DFT results

CoPtNi in P3m1, No. 156 by SCAN => magnetization M 0.94 μB/atom
Mn6Zn2CN in P4/mmm, No. 123 by GGA-PBEsol (remark: doubtful: it includes the strain energy of another functional's geometry) => ΔHf -0.12 eV per atom
Li2SrTaNbO7 in I4mm, 1 + 1 superlattice by GGA-PBEsol => harmonic mean of the directional hole effective masses 1.553 m_0
NbNBr, 2D sheet, two monolayers stacked with a 180° twist, bromine above nitrogen by LDA => density of states within about 0.2 eV of the Fermi energy 1.207 states/eV per atom
molybdenum tetraboride in Immm, No. 71 by GGA-PBEsol => crystal density 5.517 g/cm3, mean NN distance 1.859 Å, cell parameter a 2.941 Å, b-axis lattice constant 4.950 Å, cell parameter along the c axis 5.756 Å, average distance between Mo and its 12 nearest neighbours 2.270 Å; vs experimental value: MoB4 (hexagonal): density = 6.18 g/cm³ (theoretical density from lattice)
Pt2GeSi in Pmc21, No. 26 by GGA-PBE => average volume per atom 16.2 A^3/atom
In4Ga2Sb3As3 in Pmn21, 2 + 2 superlattice by r²SCAN => crystal density 5.526 g/cm3, mean NN distance 2.617 Å, cell parameter a 4.374 Å, b-axis lattice constant 8.823 Å, cell parameter along the c axis 18.51 Å, average distance between Sb and its 4 nearest neighbours 2.766 Å
PtAgCu2 in P4/mmm by EAM (force field) => average volume per atom 13.7 A^3/atom
GeSb2STe3, 2D sheet, parallel-stacked bilayer, Te on top of Te by rev-vdW-DF2 => cell parameter a 4.151 Å, mean NN distance 2.909 Å, height difference Δz between the highest and lowest atoms 25.17 Å, centre-to-centre interlayer spacing 14.52 Å
CdZnSe2 in P63mc, No. 186 by PBE+D4 (remark: doubtful: it includes the strain energy of another functional's geometry) => ΔHf -0.59 eV per atom
NiPtFe2 in P4/mmm, 2 + 2 superlattice by GGA-PBE (remark: doubtful) => magnetization M 1.65 μB/atom
In2PSb in R3m, No. 160 by revTPSS (remark: doubtful: it includes the strain energy of another functional's geometry) => ΔHf -0.04 eV per atom
KNaLi2Cl2I2 in R3m, No. 160, 1/1 SL by PET-MAD-S 1.6+D3(BJ) (machine-learned potential) => elastic modulus C11 19.70 GPa, elastic modulus C12 32.38 GPa, elastic modulus C13 16.86 GPa, elastic modulus C33 43.59 GPa, elastic modulus C44 6.91 GPa
PtNiGe2 in Pmc21, No. 26 by LDA => average volume per atom 14.4 A^3/atom
Au2AlPbO4 in P-3m1, No. 164, 1/1 SL by GGA-PBE => average volume per atom 14.1 A^3/atom
AlGaAs2 in P3m1, No. 156, 2/2 SL by GGA-PBEsol (remark: doubtful) => average volume per atom 22.8 A^3/atom